DFT results

compound; system; method; remark; vacuum-level difference ΔE_vac between the two sides (absolute value) [eV]
a free-standing (100) film of 6 cation layers cut from body-centred tetragonal (P42/mnm) ZnO; indexed on a 5.5 × 5.5 × 3.3 Å cell, 2×1 cell, with 2 HF taken up on each face per 36 Å² cell; PBEsol on r2SCAN+rVV10 geometries; "not checked against measurements; sensitive to the arrangement of H"; 0.00
free-standing TiO2(001) (α-PbO2-type parent phase, Pbcn, No. 60, thickness of 6 cation layers); indexed on a 4.5 × 5.5 × 4.9 Å cell, 2×1 cell, with 5 H2O taken up on each face per 50 Å² cell; LDA on r2SCAN+rVV10 geometries; "not checked against measurements; some molecules are loosely bound and turn easily; sensitive to the arrangement of H"; 0.01
unsupported 8-cation-layer Hf0.5Zr0.5O2 (201) slab cleaved from the antipolar Pbca phase; indexed on a 10.0 × 5.2 × 5.1 Å cell, Hf and Zr in alternate planes, with 3 H2O taken up on each face per 75 Å² cell; PBEsol on r2SCAN+rVV10 geometries; "not checked against measurements; sensitive to the arrangement of H"; 0.35
a free-standing (010) film of 6 cation layers cut from non-polar orthorhombic (Pbcn) HfO2; indexed on a 4.9 × 5.7 × 5.2 Å cell, with 1 H2O taken up on each face per 25 Å² cell; PBEsol on r2SCAN+rVV10 geometries; "not checked against measurements; it may have no barrier to the lower form; sensitive to the arrangement of H; only metastable"; 0.00
a free-standing (001) film of 10 cation layers cut from rutile (P42/mnm) GeO2; 2×2 cell, with 4 H2O taken up on each face per 78 Å² cell; r2SCAN on r2SCAN+rVV10 geometries; "not checked against measurements; sensitive to the arrangement of H"; 0.00